Pb$_{5}$SnS$_{5}$Se [Pm, No. 6], +1% uniaxial deformation along [100]; hybrid DFT (HSE06); a-axis length 7.432 Å; unit cell dimension b 4.220 Å; length of lattice vector c 10.34 Å; density 7.136 g/cc; mean nearest-neighbour distance 2.843 Å; distance from selenium to the closest atom in its first coordination shell 2.974 Å